- InGa5P4 in R3m: GFN1-xTB (tight binding) mean atomic volume 24 Å3/atom
- Hf5Al2C3 in R-3m: DFT (PBEsol) (remark: doubtful: it includes the strain energy of another functional's geometry) ΔE_f -0.8 eV per atom
- RuCo2Cu in Imm2, -4.5% uniaxial strain along [010]: DFT (PBEsol) (remark: doubtful) strain energy 24.78 meV atom⁻¹
- trigonal AgLiClBr in P3m1, no. 156, (101̄0) plane strained biaxially by +3%: GW (G0W0 from PBE) calculated band-gap energy 3.9 eV